Simulation summary

| compound | symmetry | system | theory | remark | result |
|---|---|---|---|---|---|
| BaGa(BO3)F2 | #176 | substitutional potassium on the barium site (KBa) | r²SCAN with HSE06 band edges | further charges may be stable | transition level ε(0/-1) measured from the VBM 1.54 eV; transition level ε(0/-1) measured down from the CBM 5.67 eV |
| Cu3PS4 | #31 | substitutional vanadium on the copper site, 2a site at (0, 0.15, 0) | r²SCAN with HSE06 band edges | - | transition level ε(+2/+1) measured from the VBM 0.39 eV; transition level ε(+2/+1) measured down from the CBM 1.85 eV; transition level ε(+1/0) measured from the VBM 1.45 eV; transition level ε(+1/0) measured down from the CBM 0.79 eV; transition level ε(0/-1) measured from the VBM 1.50 eV; transition level ε(0/-1) measured down from the CBM 0.74 eV |